[revTPSS] B6P (R-3m): lattice constant a = 5.971 Å, lattice constant c = 11.794 Å [experiment: a = 5.984, c = 11.85 Å (boron carbide type, 300 K, X-ray diffraction)]
[r²SCAN+D4] bütschliite K2Ca(CO3)2: elastic constant C33 = 55.8 GPa, elastic constant C44 = 13.3 GPa, elastic constant C66 = 44.9 GPa